DFT results

Q: What does r2SCAN+D3(BJ) give for a TiNb2HfO8(010) slab (Cmm2) (10.1 Å film) (remark: doubtful: the cells may differ in a second way, such as a distortion that only some of them made, so their differences needn't come from the stated change)?
A: The net magnetic moment μ is 0.11 μB per atom.

Task: estimate the HSE result for a (101) film of Cu3Ag2 (about 8 Å thick, with Ti for the outermost Ag).
Answer: net magnetic moment μ 0.30 μB per atom

Q: What does HSE give for a PdMnS2(11-20) slab (R-3m) (4.7 Å film)?
A: The net magnetic moment μ is 0.93 μB per atom.

Q: What does BEEF-vdW give for a D019 InNi3(10-10) slab (13.7 Å film)?
A: The net magnetic moment μ is 0.13 μB per atom.

Task: estimate the r²SCAN result for GaMn8Ge3 (Amm2).
Answer: net magnetic moment μ 2.37 μB per atom

Q: What does r²SCAN give for the (010) surface of Ti2WCo3Ge3 (Amm2) (10.5 Å film)?
A: The net magnetic moment μ is 0.33 μB per atom.

Task: estimate the GGA-PBEsol result for a Ni4Pt(110) slab (I4/m) (8.0 Å film).
Answer: net magnetic moment μ 0.62 μB per atom

Q: What does LDA give for GaCoRhFe (F-43m)?
A: The net magnetic moment μ is 1.15 μB per atom.

Q: What does HSE06+D3 give for vanadium oxydifluoride (Imm2)?
A: The net magnetic moment μ is 0.25 μB per atom.

Q: What does r²SCAN give for a (101) film of CoAu5 (about 11 Å thick ({331} on the underlying cubic axes))?
A: The net magnetic moment μ is 0.35 μB per atom.

Task: estimate the r²SCAN result for the (11-20) surface of Ta2VO6 (P-31m) (10.3 Å film).
Answer: net magnetic moment μ 0.33 μB per atom

Task: estimate the PBEsol+SOC result for SnFe2Sr2BaO9 (P-3m1).
Answer: net magnetic moment μ 0.52 μB per atom

Q: What does HSE give for a V2RuBaO8(10-10) slab (P-3m1) (9.5 Å film)?
A: The net magnetic moment μ is 0.17 μB per atom.

Task: estimate the GGA-PBEsol result for a NiPt2Co(110) slab (P4/mmm) (5.7 Å film).
Answer: net magnetic moment μ 0.85 μB per atom

Task: estimate the HSE result for a RuLaSbO6(11-20) slab (P312) (10.5 Å film).
Answer: net magnetic moment μ 0.11 μB per atom

Q: What does GGA-PBEsol give for URh2B2C (Fmmm)?
A: The net magnetic moment μ is 0.30 μB per atom.

Task: estimate the r²SCAN result for Co2Fe8Si (C2/m).
Answer: net magnetic moment μ 2.21 μB per atom

Q: What does GGA-PBEsol give for FeCo6Ga5 (Cmmm)?
A: The net magnetic moment μ is 0.47 μB per atom.

Q: What does r²SCAN give for an americium(III) chloride(10-10) slab (P6_3/m) (12.7 Å film)?
A: The net magnetic moment μ is 1.50 μB per atom.

Q: What does HSE give for an AlNiRh2(110) slab (Fm-3m) (6.2 Å film)?
A: The net magnetic moment μ is 0.51 μB per atom.

Q: What does GGA-PBEsol give for a Ni3Co(100) slab (Imm2) (6.1 Å film)?
A: The net magnetic moment μ is 0.99 μB per atom.

Task: estimate the r²SCAN result for CrUO4 (P2_1/c).
Answer: net magnetic moment μ 0.67 μB per atom

Task: estimate the r²SCAN result for a NiPt5Co4(110) slab (P4/mmm) (7.5 Å film).
Answer: net magnetic moment μ 1.13 μB per atom

Q: What does HSE give for a FeCuSr2O3S(100) slab (P4/nmm) (5.8 Å film) (remark: doubtful: a reported test of magnetic order or of stability may not show what is said of it)?
A: The net magnetic moment μ is 0.62 μB per atom.

Q: What does HSE give for an Ag4CoSc5(110) slab (P4/mmm) (6.9 Å film) (remark: doubtful)?
A: The net magnetic moment μ is 0.03 μB per atom.

Task: estimate the GGA-PBEsol result for a Pt4CoFe3(110) slab (P4/mmm) (3.8 Å film).
Answer: net magnetic moment μ 1.65 μB per atom

Task: estimate the HSE result for a RuBa2NaO6(110) slab (Fm-3m) (11.6 Å film).
Answer: net magnetic moment μ 0.10 μB per atom

Q: What does GGA-PBEsol give for a (110) film of TiVO4 (about 14 Å thick ({112} on the underlying tetragonal axes))?
A: The net magnetic moment μ is 0.16 μB per atom.

Q: What does HSE give for a ReRb2Cl6(111) slab (Fm-3m) (17.2 Å film) (remark: not the ground state)?
A: The net magnetic moment μ is 0.33 μB per atom.

Q: What does AM05 give for a (101) film of Al3Fe2Mn (about 8 Å thick ({310} on the underlying cubic axes))?
A: The net magnetic moment μ is 0.75 μB per atom.

Task: estimate the mBEEF result for a (110) film of Sr2Ir (about 8 Å thick, with Co for the outermost Ir).
Answer: net magnetic moment μ 0.40 μB per atom

Task: estimate the v2-sregTM result for MnAgIn2Se4 (I-42m).
Answer: net magnetic moment μ 0.54 μB per atom